Computed values

r2SCAN+rVV10//rev-vdW-DF2 predicts that the surface step RhCl* + H* → Rh* + HCl* on the Rh(211) surface (remark: the same calculation in rev-vdW-DF2 missed its lab check; freeing the products takes more than this barrier; only an estimate, as no saddle converged; the slab's lower magnetic state isn't used; a reactant or product has no intact minimum) has a reaction barrier referenced to the separately adsorbed reactants of 2.09 eV.
optB88-vdW//rev-vdW-DF2 predicts that the reaction Mo((CH3)3CN)2(N(CH3)2)2* + H* → Mo((CH3)3CN)2(N(CH3)2)* + HN(CH3)2* on Mo(110) (remark: the same calculation in rev-vdW-DF2 missed its lab check; only an estimate, as no saddle converged) has a reaction barrier referenced to the separately adsorbed reactants of 1.62 eV.